inverse perovskite Ti₃InN, iron substituting for indium, 1 of 8 replaced by r2SCAN (remark: doubtful: the cells may differ in a second way, such as a distortion that only some of them made, so their differences needn't come from the stated change) -> substitution energy -0.12 eV
AuAgIn (space group P3m1), Pb substituting for In (site 4 of 4), 1 in 16 by r2SCAN+SOC (remark: doubtful: it includes the strain energy of another functional's geometry) -> substitution energy 0.58 eV
trigonal Ti₄Sn₂CP (space group P3̄m1, trigonal), nitrogen substituting for carbon, 1 of 4 replaced by TM (remark: doubtful: it includes the strain energy of another functional's geometry) -> substitution energy -1.44 eV
wurtzite GaAs, indium substituting for gallium, 1 of 18 replaced by r2SCAN -> substitution energy 0.29 eV
MgCd2ZnTe4 (space group Pm), Ag substituting for Zn, 1 in 4 by LDA (remark: doubtful: it includes the strain energy of another functional's geometry) -> substitution energy 1.20 eV
Cs2NaLiTe2 (space group P-4m2), I substituting for Te, 1 in 8 by PBEsol -> substitution energy 0.72 eV
monoclinic ordered Sn₀.₀₆₂₅Ge₀.₃₇₅Si₀.₅₆₂₅ (space group Pm, monoclinic), gallium substituting for silicon (site 1 of 9), 1 of 18 replaced by WC (remark: doubtful: it includes the strain energy of another functional's geometry) -> substitution energy 0.19 eV
tetragonal Mg₄Sc₅Al (space group P4/mmm, tetragonal), manganese substituting for magnesium (14-fold site), 1 of 16 replaced by r2SCAN -> substitution energy 0.71 eV
Ti2Ir2Co2ZnIn (space group P-4m2), Sn substituting for In, 1 in 4 by r2SCAN -> substitution energy -0.36 eV
CsTaP2O8 (space group C2/m), Cl substituting for O (site 2 of 3), 1 in 24 by r2SCAN+rVV10 (remark: doubtful: it includes the strain energy of another functional's geometry) -> substitution energy 3.45 eV
hexagonal LaZnSi (space group P6̄m2, hexagonal), silver substituting for zinc, 1 of 8 replaced by r2SCAN -> substitution energy 0.49 eV
orthorhombic Ca₃SiO (space group Imma, orthorhombic), hydrogen substituting for oxygen, 1 of 6 replaced by SevenNet-0 (machine-learned potential) -> substitution energy 5.42 eV
monoclinic RbVP₂S₇ (space group C2, monoclinic), bromine substituting for sulfur (site 2 of 4), 1 of 28 replaced by MACE-MPA-0 (machine-learned potential) -> substitution energy 0.15 eV
MgRuNi2C (space group P4/mmm), Co substituting for Ru, 1 in 6 by HSE06 -> substitution energy 0.91 eV
La2Pt3InGa4 (space group C222), Sn substituting for Ga (site 1 of 3), 1 in 12 by r2SCAN -> substitution energy 0.29 eV
Cu2C3S3 (space group P-1), Be substituting for S (site 1 of 3), 1 in 12 by N12 (remark: doubtful: it includes the strain energy of another functional's geometry) -> substitution energy 1.92 eV
Pt2AgSe4 (space group I41/amd), Pd substituting for Pt, 1 in 8 by HSE06 (remark: doubtful: this method may have relaxed the cell to another structure than the given one) -> substitution energy -0.05 eV
monoclinic Mg₆Sn₅Bi (space group C2/m, monoclinic), antimony substituting for tin (site 3 of 3), 1 of 10 replaced by PBEsol -> substitution energy 0.03 eV
tetragonal CaLa₅ (space group P4/mmm, tetragonal), zirconium substituting for calcium, 1 of 4 replaced by optB88-vdW (remark: doubtful: it includes the strain energy of another functional's geometry) -> substitution energy 0.79 eV
hexagonal La₅Sn₃O (space group P6₃/mcm, hexagonal), silicon substituting for tin, 1 of 12 replaced by HSE06 -> substitution energy 0.52 eV
monoclinic In₄Al₃Sb₇ (space group Cm, monoclinic), germanium substituting for antimony (site 5 of 7), 1 of 21 replaced by PBEsol (remark: doubtful) -> substitution energy 0.57 eV
PtPdSi (space group P4/nmm), Ga substituting for Si, 1 in 8 by r2SCAN -> substitution energy -0.15 eV
Sc3Ti2TaN6 (space group C2/m), V substituting for Ti, 1 in 6 by HSE06 (remark: doubtful: it includes the strain energy of another functional's geometry) -> substitution energy 0.79 eV
wolframite-type GaTaO₄, rhodium substituting for gallium, 1 of 4 replaced by SevenNet-l3i5 (machine-learned potential) -> substitution energy 3.17 eV